Simulation summary

We ran r²SCAN+rVV10 on orthorhombic AgPb2BS4 (Amm2) and found that its mass per unit volume is 6.11 g/cm3, its E_hull (compound itself excluded from the hull) is 103 meV/atom and its cohesive energy (E_coh) is 3.93 eV/atom. We ran DFT (r2SCAN) on trigonal W3As2O12 (P31m) and found that its mass per unit volume is 5.67 g/cm3, its E_hull (compound itself excluded from the hull) is 20 meV/atom and its cohesive energy (E_coh) is 5.73 eV/atom.